First-principles data

compound  space group  method  energy of formation [eV/atom]
NaRhTeO6  P-31c  DFT (r2SCAN)  -1.1
GdYPt2Ga4  Amm2  DFT (r2SCAN)  -1.0
La12Ge6C  No. 148  DFT (r2SCAN)  -0.7
Au2Mg2SbAs  No. 6  DFT (r2SCAN)  -0.5
MnRhCu2  P4/mmm  DFT (r2SCAN)  -0.2
AlRbS3  No. 9  r2SCAN+rVV10  -1.2
Y2ScGe2  P4/mbm  DFT (r2SCAN)  -0.9
PdRhTi2  No. 139  DFT (r2SCAN)  -0.7
Zn2IrBa8  No. 12  r2SCAN+rVV10  -0.1
MgZn5Al  Pnma  DFT (r2SCAN)  0.0
FeRhAl2  I4/mmm  DFT (r2SCAN)  -0.7
GaPtCuO4  No. 74  r2SCAN+U  -1.2
InMn2NaBr6  No. 15  r2SCAN+U+rVV10  -1.2
ZrTe4Cl6  No. 2  r2SCAN+rVV10  -1.2
cubic antiperovskite SnSr3O  -  r2SCAN+rVV10  -1.7
PdLaAs2  No. 63  DFT (r2SCAN)  -1.1